According to RPBE ΔSCF on r²SCAN+rVV10 geometries, a surface Cu atom (bonded to 9 Cu, and to W of the adsorbate; 0.1 Å above the adsorbate-free surface's top heavy atom; one of 3 alike) beside the adsorbed product of the step WCl4* → WCl3* + Cl* (earlier: WCl5 dissociates at its bond to Cl) on clean Cu(111) surface (θ = 1.14 nm⁻²) (remark: its lab check passed, but had no case like this; the product may have lower forms) has a Cu 2p3/2 BE (vs. EF, one-point calibration to experiment) of 932.60 eV and a XPS chemical shift of Cu 2p3/2 from the substrate component of -0.21 eV.